crystal	space group	method	transverse speed of sound in a polycrystal [km/s]	elastic Debye temperature [K]
Lu2NbBiO8	C2	GGA-PBEsol	2.330	339.6